Simulation summary

amorphous SiO2 with 4.1 OH per nm², band of the antisymmetric N-C stretch of CH2 bonded to C and N (mixed with the rock of CH3 bonded to C; rock of CH2 bonded to C and N; one mode per cell) at the reacting site after the step O-H* + SiMe3(NEt2) → O-SiMe2(NEt2)* + CH4, 1.5 nm² cell | PBEsol (remark: one small patch, and a learned potential made the glass; the product may have lower forms) | average length of the bonds undergoing the stretching vibration 1.484 Å
(0001) surface of β-Si3N4 bearing 6.0 NH2 and 6.0 NH per square nanometer, band of the Si-N stretch of NH2 bonded to Si (mixed with the motion of the slab's own bonds; the lower in wavenumber of 2 such; one mode per cell) at the reacting site before the step N-H* + N-Hf(NH2)3* → (N)2Hf(NH2)2* + NH3 (earlier: HfCl4 binds at N-H and loses Cl as HCl, then NH3 replaces the grafted group's Cl with NH2, releasing HCl (three times)), 1.5 nm² cell | r2SCAN+rVV10 | average length of the bonds undergoing the stretching vibration 1.745 Å | Cartesian spring constant between the bonded atoms along the internuclear axis 18.1 eV/Å² | band composition (share of the assigned motion) 63 %
Si(100)-p(2×2) (clean, buckled dimers), band of the C-H stretch of CH3 bonded to N (mixed with the antisymmetric C-H stretch of CH3 bonded to N; the higher in wavenumber of 2 such; one mode per cell) at the reacting site after the step HfCp(NMe2)3 → Hf(C5H5)(NMe2)2* + NMe2*, 1.2 nm² cell | PBEsol (remark: the product may have lower forms) | average length of the bonds undergoing the stretching vibration 1.110 Å
bare Ir(111) surface, band of the symmetric C-H stretch of CH3 bonded to Ir (one mode per cell) at the reacting site before the step Me* + H* → CH4 (earlier: CH4 dissociates at a bond to H), 1.0 nm² cell | r2SCAN+rVV10 | average length of the bonds undergoing the stretching vibration 1.091 Å | Cartesian spring constant between the bonded atoms along the internuclear axis 30.5 eV/Å²
a-InGaZnO4 terminated by OH at an areal density of 6.9 nm⁻², band of the O-H stretch of hydrogen-bonded OH bonded to two Zn (the higher in wavenumber of 2 such; one mode per cell) at the reacting site after the step O-MoO2Cl* + H2O → O-MoO2(OH)* + HCl (earlier: MoO2Cl2 binds at O-H and loses Cl as HCl), 1.2 nm² cell | r2SCAN+rVV10 (remark: one small patch, and a learned potential made the glass; the product may have lower forms) | average length of the bonds undergoing the stretching vibration 0.965 Å | Cartesian spring constant between the bonded atoms along the internuclear axis 48.0 eV/Å² | H···O H-bond distance 2.17 Å